Simulation summary

[HSE] rhombohedral Ge₂SeS (#160): volume = 22 Å³ per atom